DFT results

DFT-PBEsol predicts that NbCo2 (P6_3/mmc, #194) (-1% uniaxial strain along [0001]) has a N(E) within ~0.4 eV of E_F of 1.439 states/eV per atom, a spin polarization near E_F of -6.44 %, a largest local spin magnetic moment μ_spin of 0.659 μ_B, an E(ε) − E(0) of 1.155 meV atom⁻¹ and a uniaxial stress (+ tensile, − compressive) of -3.470 GPa. DFT-PBEsol gives VPt2Al4 (R-3m, #166) (remark: not the ground state) a N(E) within ~0.4 eV of E_F of 0.500 states/eV per atom and a largest local spin magnetic moment μ_spin of 1.987 μ_B. DFT-PBEsol gives ordered Hf0.75Ti0.25TaSi (Amm2, #38) (+2% biaxial strain in the (001) plane, other dimensions held) a N(E) within ~0.4 eV of E_F of 0.556 states/eV per atom, an E(ε) − E(0) of 17.20 meV atom⁻¹ and an average in-plane stress (σ_xx + σ_yy)/2 (tensile > 0) of 7.866 GPa. DFT (LDA) gives HfScIr2 (P4_2/mmc, #131) (+3.6% uniaxial strain along [100]) (remark: doubtful: the cells may differ in a second way, such as a distortion that only some of them made, so their differences needn't come from the stated change) a N(E) within ~0.4 eV of E_F of 0.581 states/eV per atom. revTPSS predicts that Pt2Ag5Au5 (Pmmm, #47) (+2% uniaxial strain along [010]) has a N(E) within ~0.4 eV of E_F of 0.374 states/eV per atom. DFT-PBEsol predicts that CoPt2Ni9 (P-3m1, #164) (+1% biaxial strain in the (0001) plane, other dimensions held) has a N(E) within ~0.4 eV of E_F of 1.456 states/eV per atom, a spin polarization near E_F of -59.77 %, a largest local spin magnetic moment μ_spin of 1.899 μ_B, an E(ε) − E(0) of 3.970 meV atom⁻¹ and an average in-plane stress (σ_xx + σ_yy)/2 (tensile > 0) of 5.379 GPa. DFT-PBEsol predicts that Pd5PtSn8 (P2/m, #10) (+1.2% shear strain between [001] and [010]) has a N(E) within ~0.4 eV of E_F of 0.354 states/eV per atom, an E(ε) − E(0) of 0.395 meV atom⁻¹ and a shear stress of 0.513 GPa. DFT-r2SCAN gives CrAu2Ni (I-4m2, #119) a N(E) within ~0.4 eV of E_F of 0.869 states/eV per atom and a largest local spin magnetic moment μ_spin of 3.669 μ_B. DFT-r2SCAN predicts that ordered Hf0.5Ti0.5Pd2 (P4/mmm, #123) has a N(E) within ~0.4 eV of E_F of 0.562 states/eV per atom and an energy relative to the ordered Cmmm structure of 2.721 meV atom⁻¹. DFT-PBEsol gives ordered CaNiSi0.75Ge0.25 (R3, #146) (on the lattice of Ca4Pt4Si3Ge) a N(E) within ~0.4 eV of E_F of 0.434 states/eV per atom. v2-sregTM predicts that Ca4Ir2PdPtN4 (Fmmm, #69) has a N(E) within ~0.4 eV of E_F of 0.353 states/eV per atom. DFT (LDA) predicts that CoGa3 (P42/mnm) has a N(E) within ~0.4 eV of E_F of 0.335 states/eV per atom. DFT-PBEsol gives HfFe4Al8 (I4/mmm, #139) (at 7.5 GPa) a N(E) within ~0.4 eV of E_F of 0.524 states/eV per atom, a spin polarization near E_F of -11.33 %, a largest local spin magnetic moment μ_spin of 1.168 μ_B, a magnetocrystalline anisotropy energy (MAE, easy axis positive) of -0.113 meV atom⁻¹, a uniaxial magnetocrystalline anisotropy constant K_u (positive for easy axis) of -1.385 MJ/m³ and an orbital contribution to the magnetic moment of the most magnetic element of 0.026 μ_B. optB86b-vdW gives NbPdSi (Pnma, #62) (+2% uniaxial strain along [100]) a N(E) within ~0.4 eV of E_F of 0.558 states/eV per atom. LDA (VWN) gives TiNbAl6 (Cmme) (at 6 GPa) a N(E) within ~0.4 eV of E_F of 0.306 states/eV per atom. LDA (VWN) predicts that Mo3AlC2 MAX phase has a N(E) within ~0.4 eV of E_F of 0.720 states/eV per atom. OFR2 gives Cu6ZnO8 (Fm-3m) (-1.5% uniaxial strain along [111]) a N(E) within ~0.4 eV of E_F of 0.463 states/eV per atom. DFT-r2SCAN gives CuInSnO4 (Imma, #74) a N(E) within ~0.4 eV of E_F of 0.839 states/eV per atom. r²SCAN+D3(BJ) predicts that ordered ZrIn0.5Al0.25Ga0.25 (Cmmm, #65) (-2% biaxial strain in the (001) plane) (remark: doubtful: the average over energy may be far from the value at the Fermi level itself, and can even change the other way) has a N(E) within ~0.4 eV of E_F of 0.599 states/eV per atom. DFT-r2SCAN gives CaCuAuSn2 (P1, #1) a N(E) within ~0.4 eV of E_F of 0.366 states/eV per atom and an energy relative to the ordered P2/c structure of 2.168 meV atom⁻¹. TM predicts that W2Mo2CrN5 (P3m1, #156) (P3m1 order with 9% unlike pairs) has a N(E) within ~0.4 eV of E_F of 0.688 states/eV per atom. BEEF-vdW predicts that ordered SnTaTe0.25Se0.75 (I4mm, #107) has a N(E) within ~0.4 eV of E_F of 0.432 states/eV per atom. DFT-HSE06 predicts that AlGaNAs (Pmm2, #25) (Pmm2 order with 44% unlike pairs) has a N(E) within ~0.4 eV of E_F of 0.061 states/eV per atom. rev-vdW-DF2 gives YCu2Sc2Te2O4 (I4/mmm) a N(E) within ~0.4 eV of E_F of 0.144 states/eV per atom. DFT (LDA) predicts that RhCo3Ni2Ga6 (I4/mmm, #139) (on the lattice of RhCo3Ni2Al6) has a N(E) within ~0.4 eV of E_F of 0.613 states/eV per atom. DFT-PBEsol gives HfZrB (P2/m, #10) (+1.6% biaxial strain in the (001) plane) a N(E) within ~0.4 eV of E_F of 0.615 states/eV per atom, an E(ε) − E(0) of 7.604 meV atom⁻¹ and an average in-plane stress (σ_xx + σ_yy)/2 (tensile > 0) of 4.819 GPa. mTASK predicts that SnPbSi4CGe5 (R3, #146) has a N(E) within ~0.4 eV of E_F of 0.092 states/eV per atom. MS1 predicts that AgGaSe2 (Ama2) has a N(E) within ~0.4 eV of E_F of 0.151 states/eV per atom. DFT-PBEsol predicts that Co2Ru4Ni6Cu3 (C2/m, #12) (-2.25% uniaxial strain along [010]) has a N(E) within ~0.4 eV of E_F of 1.195 states/eV per atom, a spin polarization near E_F of -13.12 %, a largest local spin magnetic moment μ_spin of 0.969 μ_B, an E(ε) − E(0) of 5.734 meV atom⁻¹ and a uniaxial stress (+ tensile, − compressive) of -7.408 GPa. DFT (LDA) predicts that FeIr4 (C2/m, #12) has a N(E) within ~0.4 eV of E_F of 0.996 states/eV per atom and a largest local spin magnetic moment μ_spin of 2.168 μ_B. vdW-DF2 gives Ca4ZnCu5Al2 (Amm2, #38) a N(E) within ~0.4 eV of E_F of 0.474 states/eV per atom. r²SCAN+D3(BJ) gives HfTaNb2S8 (C2/m, #12) (+3% biaxial strain in the (100) plane, other dimensions held) a N(E) within ~0.4 eV of E_F of 0.418 states/eV per atom, an E(ε) − E(0) of 21.62 meV atom⁻¹ and an average in-plane stress (σ_xx + σ_yy)/2 (tensile > 0) of 5.296 GPa.